First-principles data

Within r²SCAN, Os on Si's site in NbSi2 [P6222] is found to have a Bader charge on Os of -1.08 e, an Os magnetic moment of 0 Bohr magnetons, a relaxation volume of 4.1 Å^3, a shortest osmium-silicon distance of 2.54 Å and a shortest osmium-niobium distance of 2.66 Å. An additional atom of osmium in HfN [Fm-3m] (in a N site, the original N pushed off it) was studied in r²SCAN, where its Bader charge on Os equals -1.58 e, its Os magnetic moment equals 0 Bohr magnetons, its relaxation volume equals 28.7 Å^3, its shortest osmium-nitrogen distance equals 1.95 Å and its shortest osmium-hafnium distance equals 2.38 Å.